DFT results

According to r2SCAN meta-GGA, Ti2AsH [Cmcm] has a volume per atom of 12.8 Å³ per atom.

At the r2SCAN meta-GGA level, CVW [P3m1, trigonal] shows a calculated E_gap of 0.00 eV.

According to r2SCAN's bands with HSE06's correction to the gap (with spin-orbit coupling), orthorhombic barium disilicide (temperature: 300, doping: 20) has a calculated band gap with SOC (negative for band overlap) of 1.28 eV.

According to r2SCAN meta-GGA, CoRh2 [Cm, monoclinic] has a shear modulus of 111 GPa and a Young's modulus of elasticity of 289 GPa.

According to r2SCAN+rVV10, AgAlCd2Te4 [I-42m, tetragonal] has a crystal density of 5.58 g/cc, a decomposition energy ΔEd (compound minus competing phases) of 1 meV per atom and a cohesive energy (E_coh) of 2.91 eV per atom.

According to r2SCAN meta-GGA, Sb3Y5 [P6_3/mcm, hexagonal] has a volume per atom of 27.7 Å³ per atom.

At the HSE06, with r2SCAN's spin-orbit correction level, wurtzite-derived orthorhombic zinc tin nitride [Pna2_1, orthorhombic] (light: lamp, lifetime: 1, gap: HSE06, bands: semilocal, electron mobility: 590, hole mobility: 22) (remark: with an input set by hand) shows a calculated energy gap of the cell's light-absorbing material of 1.36 eV.

At the HSE06 hybrid DFT level, Bi6O20SrV4 [P-1, triclinic] shows a calculated smallest direct gap of 4.28 eV, a crystal density of 6.51 g/cc and a decomposition energy ΔEd (compound minus competing phases) of -16 meV per atom.

At the HSE06 hybrid DFT level, La2MgNiO6 [R-3, rhombohedral] shows a volume per atom of 11.3 Å³ per atom.

At the r2SCAN+rVV10 level, LiNbRb2S4 [Fddd, orthorhombic] shows a bulk elastic modulus of 17 GPa.

According to r2SCAN+rVV10, the (10-1) surface of BaSrSiSe4 [P21/m] has a surface energy of 0.38 J m⁻².

According to r2SCAN meta-GGA, Ti2Mn4Al3 [I4/mmm] has a magnetization M of 0.00 μ_B/atom.

At the r2SCAN+U level, F5GeV [C2/c, monoclinic] (remark: the magnetic order is undecided) shows a largest atomic magnetic moment of 1.52 μ_B, a saturation magnetic polarisation Js of 0.24 T and an E(lowest non-FM order) − E(FM) of 0.0 meV per magnetic atom.

At the r2SCAN meta-GGA level, AlMnY(013) surface [Imma, orthorhombic] shows a surface energy of 1.38 J m⁻².

According to r2SCAN meta-GGA, the (10-10) surface of Ti10Si3As3 [P-62m] has a work function φ of 4.44 eV.

According to r2SCAN meta-GGA, Mn7GaN2 [P4/mmm] (remark: the magnetic order is undecided) has a largest atomic magnetic moment of 4.20 μ_B, a saturation magnetic polarisation Js of 0.92 T, a spin polarization ratio at the Fermi energy (absolute value) of 45 % and an E(lowest non-FM order) − E(FM) of -96 meV per magnetic atom. As measured, Mn3.5Ga0.5N (alloy, perovskite, Pm-3m) has a saturation moment per atom of 0.143 μB (0 K).

According to r2SCAN meta-GGA, AuSc2(101) surface [Pnma, orthorhombic] has a surface energy of 1.52 J m⁻².

According to r2SCAN+U, cobalt aluminate spinel has a critical strain at the ideal tensile strength of 24 % and an ideal strength in ⟨100⟩ tension of 26.6 GPa.

According to r2SCAN meta-GGA, SnTiZn2 [P4/mmm, tetragonal] has a crystal density of 7.46 g/cc, a decomposition energy ΔEd (compound minus competing phases) of 31 meV per atom, a cohesive energy (E_coh) of 2.93 eV per atom and a density of states at the Fermi level of 0.30 per eV per atom.

According to r2SCAN meta-GGA, CuMnZr4(332) surface [I422, tetragonal] has a surface energy of 1.70 J m⁻².

According to r2SCAN+D4, sulfur dioxide [Aea2, orthorhombic] has a magnetization M of 0.00 μ_B/atom.

According to r2SCAN meta-GGA, Cu4HgSm [F-43m, cubic] (remark: not an altermagnet) has a maximum spin polarization of the current over all directions of 0.00 %, a maximal altermagnetic spin-splitting energy of 0.00 eV and an average AM spin splitting of 0.000 eV.

According to r2SCAN meta-GGA, MnO8Pd3 [P2/m, monoclinic] (remark: the magnetic order is undecided) has a magnetization M of 0.00 μ_B/atom.

According to r2SCAN, at 300 K with vibrations, AsPbPd5 [P4/mmm, tetragonal] has a r2SCAN volume at 300 K including vibrational effects of 16.99 Å³ per atom.